Within r2SCAN, a carbon-for-silicon substitution in quartz (silicon dioxide) (P3221, no. 154) (charge 0, C2 symmetry, atom: the defect's C, with 4 O as neighbours) is found to have an Einstein wavenumber ν̃_E in the stiffest direction with the remaining atoms held fixed of 978 cm⁻¹, a single-atom vibrational frequency along the axis of intermediate stiffness with all other atoms frozen of 925 cm⁻¹ and a lowest principal Einstein frequency of the atom with the rest of the lattice held fixed of 923 cm⁻¹.

Substitutional bismuth complexed with carbon in an interstitial position in elemental silicon (charge +1, Cs symmetry, atom: the defect's C, with 3 Si as neighbours) was studied in r2SCAN, where its Einstein wavenumber ν̃_E in the stiffest direction with the remaining atoms held fixed equals 904 cm⁻¹, its single-atom vibrational frequency along the axis of intermediate stiffness with all other atoms frozen equals 833 cm⁻¹ and its lowest principal Einstein frequency of the atom with the rest of the lattice held fixed equals 182 cm⁻¹.